Simulation summary

crystal & space group & case & method & remark & result \\
\hline
initially clean Al(110) with 2.2 O atoms added per nm² & - & recoil ejection of O from the surface, T = 0 K, cell area A = 0.90 nm², E$_{recoil}$ = 9.691 eV, outward and ⊥ surface, outermost O bound to 3 substrate Al atoms, single trajectory & r2SCAN molecular dynamics & - & backward pull on the O atom 56.26 fs into the trajectory 0.44 eV/Å; backward pull on the O atom 69.23 fs into the trajectory 0.23 eV/Å \\
C on Si's site near the interface of nitrided SiO2 on the polar faces of 4H-SiC & - & 0.9 Å into the amorphous SiO2 from interface 2, the C face, (000-1), of 4H-SiC against nitrided SiO2, at a site bonded to 1 C + 3 O & DFT-HSE06 & one site in one model; its depth differs with its charge; this method missed its lab check & isotropic C-13 hyperfine coupling of the atom with the most spin at charge state -1 596.5 MHz \\
the aqueous cleavage of the Si-Si bond of SiH(OSiH3)2-SiH3 (a cluster model of silicon's native oxide) by HF2⁻ with NH4⁺ & - & 3 further explicit waters, etchant at 1 mol/L, its parts already together, associative path & r2SCAN-D4/SMD//B3LYP-D4 & this method missed its lab check; B3LYP-D4 and ωB97M-V disagree, so the saddle may be misplaced & Δ‡G at 25 °C (greatest increase from the reactants or any preceding local minimum) 71.6 kJ mol⁻¹; per-bond log10 TST rate (rate in s⁻¹) for 1 M preassociated etchant at T = 25 °C 0.3 \\
C-for-O substitution in the near-interface region of an a-Al$_{2}$O$_{3}$/bixbyite In$_{2}$O$_{3}$(001) stack & - & 0.4 Å into the a-Al$_{2}$O$_{3}$ from interface 1 & DFT-HSE06 & one site in one model; one charge is only metastable; includes a wider rearrangement of the stack; this method missed its lab check & +4/+3 transition level above the VBM of bixbyite In$_{2}$O$_{3}$ 3.34 eV; +4/-2 transition level above the VBM of bixbyite In$_{2}$O$_{3}$ 2.87 eV; +3/+2 transition level above the VBM of bixbyite In$_{2}$O$_{3}$ 2.75 eV; +2/+1 transition level above the VBM of bixbyite In$_{2}$O$_{3}$ 2.84 eV; +1/0 transition level above the VBM of bixbyite In$_{2}$O$_{3}$ 3.24 eV; 0/-1 transition level above the VBM of bixbyite In$_{2}$O$_{3}$ 2.67 eV \\
O vacancy with Mg in place of Hf beside it near the interface of monoclinic HfO2(001) on amorphous SiO2 & - & within monoclinic HfO$_{2}$, 0.7 Å away from interface no. 1 & DFT-r2SCAN & one site in one model; one charge is only metastable; a lower electronic state wasn't relaxed; the same calculation in HSE06 missed its lab check & trap energy above the monoclinic HfO$_{2}$ valence band, -1/-2 transition 5.22 eV \\
Zn-Sn co-doped wurtzite GaN with 25% Zn and 25% Sn on the cation sites & - & σ = 0, single SQS configuration, Ga$_{24}$Zn$_{12}$Sn$_{12}$N$_{48}$ & r2SCAN+rVV10 & not checked against measurements; the gap is narrow, which makes responses unsure & k$_{t}$^2 2.7 % \\
reaction Al(CH3CH(CH2)CH3)2(Cp)* → Al(CH3CH(CH2)CH3)2* + (Cp)* on Al/Cu-terminated η2-CuAl(001) (axes b < c < a) & - & - & rev-vdW-DF2 & this method puts whole depositions too far uphill; an adsorbate's ring lies on the surface, and has nearly left its metal & surface reaction energy ΔE, each adsorbate in its own cell -0.32 eV \\
IrO2 & P42/mnm & Be on Ir's site, rich limits set by the pure elements or spontaneous vacancies, ignoring other compounds & PBEsol on r2SCAN geometries & not checked against measurements & Be impurity formation energy in the Ir-rich limit, referenced to bulk Be -2.48 eV; Be impurity formation energy in the O-rich limit, referenced to bulk Be -5.14 eV \\
α-cristobalite SiO$_{2}$(101) surface with 4.9 single silanol groups per nm² & - & C atom (in C12H34N4Zr; bonded to 3 H and N; C-N 1.45 Å) of reacted Zr(NEtMe)4 (turned into C12H34N4Zr (with H2 from the slab, on O)), coverage 0.61 × 10¹⁴ cm⁻² & HSE06 ΔSCF on r2SCAN+rVV10 geometries & not checked against measurements; other products may be lower & C 1s core-level shift (CLS) vs. gas-phase Zr(NEtMe)4 C bonded to 3 H and N, mean of 4 alike atoms 1.21 eV \\
BeTe & F-43m, no. 216 & under [110] uniaxial tensile stress & DFT-r2SCAN & - & transverse strain along [001] at 30% tensile strain -12.5 %; transverse strain along [001] at 32.5% tensile strain -13.5 % \\
intermediate of the gas-phase addition MoO2(acac)2 + BCl3 → MoO(BCl2O)(acac)2Cl & - & singlet, with both the old and the new bonds; acac: acetylacetonate & PW6B95-D3(BJ)//ωB97X-D3(BJ) & not checked against measurements & relative enthalpy ΔH at 298 K (isolated reactants taken as zero) -20.1 kJ mol⁻¹ \\
the gas-phase silylation Hf(N(CH3)2)3Cp + Si2H6 → Hf(N(CH3)2)2(SiH3)Cp + SiH3N(CH3)2 & - & - & transition-state theory with Eckart tunneling on PBE0-D3(BJ)//ωB97X-D3(BJ) & not checked against measurements & log10(k$_{∞}$/cm³ molecule⁻¹ s⁻¹) at 100 °C -28.5; log10(k$_{∞}$/cm³ molecule⁻¹ s⁻¹) at 200 °C -26.1; log10(k$_{∞}$/cm³ molecule⁻¹ s⁻¹) at 300 °C -24.5; log10(k$_{∞}$/cm³ molecule⁻¹ s⁻¹) at 400 °C -23.3 \\
gaseous NMe2 & - & name: dimethylaminyl radical & binary-encounter-Bethe (BEB) theory on G0W0 levels//ωB97X-D3(BJ) & not checked against measurements & total ionisation cross section σ$_{ion}$ for 70 eV electrons 8.22 Å²; total ionisation cross section σ$_{ion}$ for 100 eV electrons 8.05 Å²; total ionisation cross section σ$_{ion}$ for 200 eV electrons 6.43 Å²; total ionisation cross section σ$_{ion}$ for 500 eV electrons 3.79 Å²; total ionisation cross section σ$_{ion}$ for 1000 eV electrons 2.30 Å² \\
orthorhombic (Pca2_1) Hf$_{0.5}$Zr$_{0.5}$O$_{2}$(001) ferroelectric capacitor with O-terminated IrO$_{2}$(100) electrodes at zero bias & - & 8 cation planes thick, ordered alloy, rutile IrO2 strained to fit the film, abrupt single-domain model, polarization counted from cubic fluorite, with 1/2 O added and 1/2 H added for each outermost cation at its top interface, polarized away from the top interface & PBEsol on r2SCAN+rVV10 geometries & not checked against measurements; the reference film became distorted at an interface & change in electron barrier height at the top interface relative to the stoichiometric interface 0.21 eV \\
hydroxylated monoclinic ZrO2(-111), with 4.5 bridging OH per nm² & - & surface O atom (bonded to H and Zr, and to Zr of the adsorbate; 0.2 Å above the adsorbate-free surface's top heavy atom) beside intact adsorbed Zr(NMe2)4, coverage 0.75 per nm² & r2SCAN on r2SCAN+rVV10 geometries & a bond of the surface opens & O Bader charge (ground state) -1.33 e; q$_{Bader}$(O) with the core hole (hole charge included) -0.85 e \\
dissociation of adsorbed MoF$_{5}$ into adsorbed MoF$_{4}$ and F on NH-precovered Mo(110) (10.7 NH per nm²) & - & supercell area of 1.12 nm² & r2SCAN+rVV10//rev-vdW-DF2 & the same calculation in rev-vdW-DF2 missed its lab check on clean surfaces' barriers; the layer rearranges into a higher form than its reference, and a lower one may exist; an adsorbed state may be short-lived; it may split as it lands; the barrier may be too high, as the path starts above the reactants' lowest state; the saddle has no imaginary mode on a rigid slab & activation energy from the adsorbed reactant 0.48 eV \\
reaction [Hf(OH)$_{6}$]²⁻ + C$_{3}$H$_{6}$O$_{3}$ ⇌ [Hf(C$_{3}$H$_{4}$O$_{3}$)(OH)$_{4}$]²⁻ + 2 H$_{2}$O in aqueous solution & - & ligand, in any protonation state: L-lactate & PBE0-D3(BJ)/SMD//B3LYP-D4 with 12 explicit outer waters & not checked against measurements, and ωB97M-V/SMD's mean absolute error on binding constants is 2.5 log units; a structure keeps a stray imaginary mode & log_10 K (25 °C) 11.7 \\
2H-MoTe2 (P63/mmc) with N on 6.25% of the Te sites (1.6×10²¹ cm⁻³) & - & bulk layered crystal, periodic array of neutral dopants, at the undoped r2SCAN+rVV10 lattice & r2SCAN+rVV10 & not checked against measurements & average relative change in lattice parameter for an unconstrained cell -0.651 %; stress-free strain along c 0.227 %; basal-plane strain upon cell relaxation -1.089 %; doping-induced linear strain coefficient β (ε = βN) -4.01 Å3; calculated strain-only band gap change ΔE$_{g}$ on doping 0.040 eV \\
reaction Ru(C2H5)Cp(CO)2* + O* → Ru(C2H5)Cp(CO)* + CO2* on Ru(10-11) & - & - & harmonic transition-state theory on optB88-vdW//rev-vdW-DF2 & the same calculation in rev-vdW-DF2 missed its lab check on barriers; a bond is so stretched that an adsorbate may be little more than its pieces; the saddle is only one stage's, and another may be higher; the barrier may be far too high, as the path may not begin at the reactant's lowest pose; DFT didn't follow the whole path & log10 of the backward rate constant in site⁻¹ s⁻¹ at 300 °C and unit coverages -1.4 \\
the gas-phase ligand exchange Cu(dmap)2 + Al(CH3)2Cl → Cu(dmap)Cl + Al(dmap)(CH3)2 & - & dmap: 1-dimethylamino-2-propoxide & r2SCAN-D4//ωB97X-D3(BJ) & not checked against measurements & Δ$_{r}$H(298 K) -63.4 kJ mol⁻¹ \\
SiH(CH$_{3}$)$_{3}$* fragmentation step giving SiH(CH$_{3}$)$_{2}$* + CH$_{3}$* on an Cu(111) slab & - & - & harmonic transition-state theory on RPBE//rev-vdW-DF2 & a lower path, on which other bonds change too, may exist; only an estimate, as no saddle converged; the reactant is unbound in this method, so this means little & log10 of the forward rate constant in s⁻¹ at 200 °C -6.1; log10 of the forward rate constant in s⁻¹ at 300 °C -3.1; log10 of the forward rate constant in s⁻¹ at 400 °C -0.9 \\
ZrF$_{4}$(100) in the β phase & - & ligand transfer F* + B(CH3)3 → CH3* + BF(CH3)2, which hands CH3 to a top Zr atom (originally bonded to 6 F), 1.54 nm² supercell & RPBE//r2SCAN+rVV10 & r2SCAN+rVV10 missed its lab check on barriers; a lower path may exist & intrinsic barrier from the adsorbed state 1.06 eV; ΔE$_{TS}$ (relative to the separated reactants) 1.37 eV; activation energy of the reverse reaction, measured from the adsorbed products 0.21 eV; overall barrier including desorption (largest rise from any state to a later one) 1.37 eV \\
TaC & Fm-3m & interstitial Br, Br takes a site of C and pushes that atom out, under 1 bar each of HBr and H2, if no compound forms & RPBE on rescaled r2SCAN geometries & not checked against measurements; the small cell strains the interstitial, raising its energy & log₁₀ c$_{eq}$ (dissolved Br atoms per host atom, T = 100 °C) -155.5; log₁₀ c$_{eq}$ (dissolved Br atoms per host atom, T = 400 °C) -88.4; log₁₀ c$_{eq}$ (dissolved Br atoms per host atom, T = 800 °C) -57.1 \\
W_Mo at the (114)[1-10] symmetric tilt grain boundary in C11b MoSi$_{2}$ & - & 1 solute atom per 0.81 nm² & DFT-r2SCAN & not checked against measurements; the host has moments that may be an artifact; the fracture surfaces are metastable & change in Griffith work of interfacial separation per solute atom (Rice-Wang, negative if embrittling), solute kept at the site where cleavage finds it 0.30 eV; W$_{sep}$(segregated) − W$_{sep}$(clean), as-cleaved solute position 0.06 J m-2; free-surface segregation energy ΔE$_{seg}$^FS in MoSi$_{2}$, relative to the solute on a substitutional bulk site, with the solute where cleavage leaves it (negative = segregation favored) 0.32 eV \\
amorphous mixed oxide of indium, gallium and zinc in the atomic proportions 1:4:1 & - & O atom (bonded to 4 Ga; 3.62 Å from the defect) at interstitial H (charge +1; as a hydroxyl; nearest metals Ga at 2.4 Å, Ga at 2.4 Å, Ga at 2.8 Å, Zn at 3.0 Å and Ga at 3.1 Å) & DFT-r2SCAN & such values missed their lab check; a learned potential made the glass & ¹⁷O C_Q 3.09 MHz; electric field gradient asymmetry parameter 0.45 \\
In-Zn-O in the amorphous phase (In:Zn at. ratio 1:1) & - & O atom (bonded to 2 In and 2 Zn at 2.04 to 2.22 Å), melt-quench model no. 5, without defects & LAK on r2SCAN geometries & such values missed their lab check; a learned potential made the glass & ¹⁷O C_Q 1.69 MHz \\
Si(111) with singly terminated top-layer atoms (2.6 per nm² carrying I instead of H, any others keeping H) & - & recoil ejection of I from the surface, PKA: outermost I with 1 I–Si bond to the surface, direction: outward normal, cell: 1.15 nm², temperature: 0 K & DFT-r2SCAN & this method missed its lab check on differences between elements' cohesive energies & E$_{removal}$ (neutral I to infinite separation, unrelaxed) 3.09 eV \\
Ga$_{2}$O$_{3}$ with an amorphous structure & - & O atom (neighbours Ga at 1.84 Å (which has 5 O), Ga at 1.93 Å (5 O), Ga at 1.94 Å (5 O)), undefected host, quenched structure no. 5, broadening width 1 eV, energies corrected to reproduce the experimental peak in ZnO & r2SCAN with a full core hole & not checked against measurements; a learned potential made the glass & O K-edge absorption intensity at the top of peak 1 of 4 (as a cross section) 1.09 Mb; absolute height of the 2nd of 4 peaks in the oxygen K-edge absorption spectrum 0.64 Mb; O K-edge XAS peak height (absolute cross section, 3rd of 4 peaks) 0.80 Mb; cross section at the 4th of 4 maxima in the O K-edge XANES 0.63 Mb \\
rhombohedral Bi$_{2}$Se$_{3}$ & R-3m, no. 166 & platinum interstitial defect & DFT-HSE06 & a lower state may be missing; a further charge may be stable; a charge may not be stable; this method missed its lab check & max. stable charge state q 4 e \\
AlN(0001) with 75% NH$_{2}$ and 25% NH$_{3}$ on the top-layer Al sites & - & F atom (in HF; bonded to H; accepting 2 H bonds from N, donating an H bond to N) of reacted ClF3 (split into ClF2 (with no bond to the surface) and F (on H)), coverage 1.00 × 10¹⁴ cm⁻² & PBEsol ΔSCF on r2SCAN+rVV10 geometries & its lab check passed, but had no case like this; the slab has an unscreened polarization field; the slab's own field lowers the top's lines by roughly 0.55 eV against the substrate's; other products may be lower & binding energy E$_{b}$ of the fluorine 1s level with respect to the vacuum level of the surface without adsorbates (calibrated to one measured line) 687.58 eV \\
Bi/K co-doped perovskite CaTiO$_{3}$ (1 Bi_Ca + 1 K_Ca per 8 f.u.) & - & minimum-energy arrangement among those tried, cell and ions relaxed to zero stress, Pmm2 & HSE06 on r2SCAN+rVV10 geometries & not checked against measurements; functionals give different space groups & calculated electronic band gap 3.72 eV \\
clean (100) surface of TiN & - & Cl atom (in C2H6ClSi; bonded to Si, and to Ti of the surface) of reacted SiMe2Cl2 (split into C2H6ClSi (on Ti) and Cl (on Ti)), coverage 0.86 × 10¹⁴ cm⁻² & RPBE ΔSCF on r2SCAN+rVV10 geometries & its lab check passed, but had no case like this; other products may be lower & Cl 2p3/2 binding energy (referenced to the Fermi level, calibrated to one measured line) 199.51 eV \\